DFT results

At the r2SCAN+rVV10 level, Sr3PbS4 in Pm-3m shows a larger of the average electron and hole effective masses of 0.24 m_0.